Computed values

r²SCAN molecular dynamics gives the recoil ejection of H from the surface of β-Si3N4(0001) with 6.0 Si-H and 6.0 NH per nm² (kick along the outward normal to the H atom, which has 1 H-N bond to the surface and lies 0.37 Å below the highest atom, 1.50 nm² cell at 0 K, one trajectory after a recoil of 5.23 eV) a peak magnitude of the restoring force acting on the H recoil of 5.35 eV/Å, an upward shift of the hydrogen atom where the force is largest of 0.44 angstrom, a polar emission angle as the H comes clear of the surface of 37 °, a lateral translational energy of H upon detachment from the surface of 0.11 eV, an E_kin of the slab at the instant the ejected H clears the surface of 0.09 eV and a maximum slab-atom displacement d_max as the H clears the surface of 0.12 angstrom. r²SCAN molecular dynamics gives the recoil ejection of H from the surface of HBr-modified monoclinic HfO2(-111) (0.8 HBr/nm², starting from the bare surface) (H atom 0.39 Å below the topmost atom, with 1 H-O bond to the surface, 5.704 eV recoil along the outward surface normal, 1.31 nm² cell, 0 K, single trajectory) a peak magnitude of the restoring force acting on the H recoil of 5.38 eV/Å, an upward shift of the hydrogen atom where the force is largest of 0.53 angstrom, a polar emission angle as the H comes clear of the surface of 51 °, a lateral translational energy of H upon detachment from the surface of 0.25 eV, an E_kin of the slab at the instant the ejected H clears the surface of 0.05 eV and a maximum slab-atom displacement d_max as the H clears the surface of 0.17 angstrom.